{"formula": "single Sb adatom on clean Si(100)-p(2×2) with buckled dimers", "xc": "r2SCAN+rVV10", "remark": "the adatom is metastable, as it's lower once it enters or rearranges the surface", "d_min(adatom–Si) at the lowest-energy adsorption site [angstrom]": 2.57, "height above the topmost atom of the clean surface at the most stable adsorption site [angstrom]": 1.91, "Bader charge at the lowest-energy site [e]": 0.05, "unsigned Hirshfeld spin moment of the adatom in its ground-state adsorption site [Bohr magnetons]": 0.78}
{"formula": "a single Pb adatom on bare NiSi(010), in the setting Pnma, whose b is the shortest axis", "xc": "r2SCAN+rVV10", "remark": "the thin slab distorts; the surface is metastable, as it has a lower form", "shortest adatom–Si bond length at the saddle point of the hop with the lowest activation energy [angstrom]": 2.68, "adatom height at the transition state of the easiest hop, relative to the clean surface's outermost atom [angstrom]": 1.99, "Bader charge at the transition state for the most favourable hop [e]": 0.37, "absolute Hirshfeld spin moment of the adatom at the saddle point of the easiest hop [Bohr magnetons]": 0.00}